DFT results

| formula | space group | case | theory | remark | result |
|---|---|---|---|---|---|
| Al₃Hf | I4/mmm | self-supporting film (orientation (001), thickness 2.88 nm), Al3Ti-type (D022), 13 atomic planes, Al-terminated top and bottom, 300 K, transport direction [010] | PBEsol on rescaled r2SCAN geometries | not checked against measurements | ballistic conductance per unit width at E − E_F = -0.2 eV 16.0 G₀/nm; ballistic conductance per unit width at E − E_F = -0.1 eV 15.6 G₀/nm; ballistic conductance per unit width at E − E_F = +0.1 eV 15.7 G₀/nm; ballistic conductance per unit width at E − E_F = +0.2 eV 15.3 G₀/nm |
| niobium arsenide (NbAs) | I4₁md | self-supporting film (orientation (100), thickness 0.69 nm), 4 atomic planes, ordered array of 2.4 O adatoms per nm² on the upper surface, at 300 K, current flow in the [001] direction | r2SCAN | not checked against measurements; a slightly lower magnetic state may exist | ballistic conductance per unit width at E − E_F = -0.2 eV 1.03 G₀/nm; ballistic conductance per unit width at E − E_F = -0.1 eV 0.946 G₀/nm; ballistic conductance per unit width at E − E_F = +0.1 eV 1.25 G₀/nm; ballistic conductance per unit width at E − E_F = +0.2 eV 1.57 G₀/nm |
| AuAl2 | Fm-3m | free-standing 1.7 nm thick (110) film, 8 atomic layers, 300 K, current along [001] | r2SCAN | not checked against measurements | ballistic conductance per unit width at E − E_F = -0.2 eV 13.8 G₀/nm; ballistic conductance per unit width at E − E_F = -0.1 eV 13.9 G₀/nm; ballistic conductance per unit width at E − E_F = +0.1 eV 13.7 G₀/nm; ballistic conductance per unit width at E − E_F = +0.2 eV 12.9 G₀/nm |
| PtAl | P213 | free-standing 1.22 nm thick (100) film, 10 atomic layers, both faces Al/Pt-terminated and cut 0.92 Å above the next Al/Pt layer, with 4.2 H atoms/nm² adsorbed in an ordered layer on the top face, 300 K, current along the more conductive in-plane <100> axis | PBEsol on rescaled r2SCAN geometries | not checked against measurements | ballistic conductance per unit width at E − E_F = -0.2 eV 5.18 G₀/nm; ballistic conductance per unit width at E − E_F = -0.1 eV 4.90 G₀/nm; ballistic conductance per unit width at E − E_F = +0.1 eV 4.97 G₀/nm; ballistic conductance per unit width at E − E_F = +0.2 eV 4.65 G₀/nm |
| niobium (Nb) | Im3̄m | self-supporting film (orientation (110), thickness 1.17 nm), 5 atomic planes, ordered array of 6.4 O adatoms per nm² on the upper surface, at 300 K, current flow in the [11̄1̄] direction | PBEsol on rescaled r2SCAN geometries | not checked against measurements | ballistic conductance per unit width at E − E_F = -0.2 eV 16.6 G₀/nm; ballistic conductance per unit width at E − E_F = -0.1 eV 16.6 G₀/nm; ballistic conductance per unit width at E − E_F = +0.1 eV 15.2 G₀/nm; ballistic conductance per unit width at E − E_F = +0.2 eV 15.4 G₀/nm |
| NbP | I41md | free-standing 0.66 nm thick (112) film, 6 atomic layers, unlike faces with the top one Nb-terminated, with 3.4 Cl atoms/nm² adsorbed in an ordered layer on the top face, 300 K, current along [1-10] | PBEsol + non-self-consistent spin-orbit coupling on rescaled r2SCAN geometries | not checked against measurements; functionals differ widely on its moments | G_ball/W 2.76 G₀/nm; ballistic conductance per unit area 0.329 ×10¹⁵ S/m²; bulk-normalized ballistic conductance per area 5.10; fraction of bulk conductivity at the same constant scattering time 1.76; ballistic conductance relative to the clean film along the same crystal direction 0.604 |
| tantalum disilicide (TaSi₂) | P6₂22 | self-supporting film (orientation (0001), thickness 2.4 nm), 11-atomic-layer film with current flowing along [112̄0] at 300 K | PBEsol on rescaled r2SCAN geometries | not checked against measurements | ballistic conductance per unit width at E − E_F = -0.2 eV 13.0 G₀/nm; ballistic conductance per unit width at E − E_F = -0.1 eV 13.7 G₀/nm; ballistic conductance per unit width at E − E_F = +0.1 eV 12.6 G₀/nm; ballistic conductance per unit width at E − E_F = +0.2 eV 12.6 G₀/nm |
| tungsten disilicide (WSi₂) | I4/mmm | self-supporting film (orientation (110), thickness 2.95 nm), 13-atomic-layer film with current flowing along [11̄0] at 300 K | RPBE on rescaled r2SCAN geometries | not checked against measurements | G_ball/W 9.84 G₀/nm; ballistic conductance per unit area 0.256 ×10¹⁵ S/m²; bulk-normalized ballistic conductance per area 1.92; fraction of bulk conductivity at the same constant scattering time 0.983 |